Computed values

formula	symmetry	theory	result
tetragonal Ga₃Sn₅	P4/mmm	r2SCAN meta-GGA	average QTAIM charge of Ga -0.04 e; average QTAIM charge of Sn 0.02 e
monoclinic CrTi₆S₁₂	C2/m	r2SCAN meta-GGA	electric field gradient V_zz at Cr -1.37 ×10²¹ V/m²; asymmetry parameter η of the Cr EFG tensor 0.28; abs(C_Q) for Cr 4.97 MHz; max. NQR freq. (Cr) 2.52 MHz
tetragonal VMnCo₂	P4/mmm	r2SCAN meta-GGA	net spin moment 1.0 μ_B/atom
Hf6RuN	P-1	r2SCAN meta-GGA	mean atomic volume 19 Å³/atom